First-principles data

* CoAuAgSn2 (P3m1), magnetic moments reversed on every other (10-11) plane: PBEsol net spin moment 0.00 μ_B/atom